DFT results

We ran HSE06 on the C_N substitutional defect near the Al2O3/GaN(0001) interface (Al2O3/GaN interface 1, gallium-polar (0001) orientation of the GaN, 4.1 Å into the GaN) (remark: one site in one model; shallow levels aren't counted) and found that its stable charge with the Fermi level at the VBM of GaN is 1 e and its stable charge with the Fermi level at the CBM of GaN is -1 e.
We ran r²SCAN+rVV10 on a bilayer of BiTeI (Te-Bi-I from the bottom) on BiTeI (I-Bi-Te from the bottom) sliding from AcB CaB to AcB AbC stacking (sites labeled bottom to top, uppercase for anions and lowercase for cations) (remark: not checked against measurements) and found that its lattice constant (fixed at the lone layer's) is 4.352 Å, its magnitude of the electrostatic potential step across a lone BiTeI layer on this lattice is 0.380 V, its change in the electrostatic potential step (vacuum above minus below) is 75.2 mV, its switchable 2D polarization (half the magnitude of the change in the vertical dipole per area) is 0.333 pC/m, its interlayer binding energy is 15.42 meV/Å² and its sliding barrier is 25.47 meV per unit cell.
We ran r2SCAN on Y on Sc's site in Al3Sc (space group Pm-3m) (rich limits set by the pure elements or spontaneous vacancies, ignoring other compounds) (remark: not checked against measurements) and found that its solution energy (Al-rich, Y from bulk Y) is -1.65 eV and its solution energy (Sc-rich, Y from bulk Y) is 0.32 eV.
When Ti-substituted Pca2₁ Hf0.5Zr0.5O2, 12.5% of cation sites ((111) film, ε_xx = ε_yy = +2%, single SQS cell (Hf14Zr14Ti4O64)) is calculated with PBEsol (remark: not checked against measurements), the mean static permittivity (at fixed strain) is 40.3, the static permittivity normal to the film (at fixed strain) is 38.9, the mean optical permittivity is 5.54, the static permittivity along the long axis a (at fixed strain) is 28.3, the static permittivity along b (at fixed strain) is 42.9 and the static permittivity along the polar axis c (at fixed strain) is 49.6.
We ran HSE06 on r²SCAN geometries on an In atom (bonded to 5 O; 3.39 Å from the defect) at interstitial H (charge +1; as a hydroxyl; nearest metals Ga at 2.4 Å, Ga at 2.5 Å, In at 2.7 Å, Ga at 2.9 Å and Ga at 3.0 Å) in a-InGaZnO (In:Ga:Zn = 2:3:1) (remark: such values missed their lab check, which had only other elements; a learned potential made the glass) and found that its quadrupole coupling C_Q of ¹¹⁵In is -53 MHz.
When N on C's site next to Ti on Si's site in 4H-SiC (space group P63mc) (4H polytype, charge 0, spin 1/2, on the hexagonal site of C and the quasi-cubic site of Si, about Cs symmetry, nucleus: Ti with 3 C at 2.01 to 2.13 Å and 1 N at 2.11 Å, part of the defect and with the most spin) is calculated with HSE06 (remark: transition-metal guests' couplings missed their lab check; the orbital term is left out, and may be large), the axial ⁴⁷Ti hyperfine coupling b (A∥ = a + 2b) is 13.0 MHz.
We ran HSE06 on r²SCAN geometries on a Zn atom (bonded to 4 O; 3.23 Å from the defect) at interstitial H (charge +1; as a hydroxyl; nearest metals In at 2.6 Å, Zn at 2.7 Å, In at 2.8 Å, Zn at 2.9 Å and In at 3.0 Å) in a-InGaZnO (In:Ga:Zn = 1:2:1) (remark: such values missed their lab check; a learned potential made the glass) and found that its quadrupole coupling C_Q of ⁶⁷Zn is 32.4 MHz.
When the C_O-La_Hf complex in monoclinic hafnium oxide (at the O site with 3 Hf neighbors (average distance 2.08 Å), spin moment 1 μB in the +2 charge state and 2 μB in the +1 charge state, with the +1 charge state in a metastable structure) is calculated with HISS (remark: it has rearranged away from the named sites; one charge is never the lowest (negative U); such values missed their lab check), the relaxation energy (charge +2, from the geometry of charge +1) is 1.14 eV, the Huang Rhys factor (charge +2, from the geometry of charge +1) is 33, the effective phonon energy (charge +2, along the +2/+1 configuration coordinate) is 29 meV, the relaxation energy (charge +1, from the geometry of charge +2) is 1.13 eV, the Huang Rhys factor (charge +1, from the geometry of charge +2) is 32 and the effective phonon energy (charge +1, along the +2/+1 configuration coordinate) is 30 meV.